Computed values

Calculations on solute Li atoms in TaN (P6̄2m) (chemical-potential range limited by precipitation of the pure elements or by vacancies forming spontaneously, without other compounds as competing phases) with PBEsol on r²SCAN geometries (remark: not checked against measurements; may not be converged with the cell's size; this route is in doubt) yield a Ta-rich equilibrium activation enthalpy of interstitial diffusion, with its most stable site as the zero of energy of 4.94 eV and a N-rich equilibrium activation enthalpy of interstitial diffusion, with its most stable site as the zero of energy of 7.63 eV.
With r²SCAN, we obtain for dissolved Rh in MoN (Pnma) (rich limits set by the pure elements or spontaneous vacancies, ignoring other compounds) (remark: not checked against measurements; the perfect host can distort, which makes this less sure; this route is in doubt) a Mo-rich equilibrium activation enthalpy of interstitial diffusion, with its most stable site as the zero of energy of 6.93 eV and a N-rich equilibrium activation enthalpy of interstitial diffusion, with its most stable site as the zero of energy of 7.96 eV.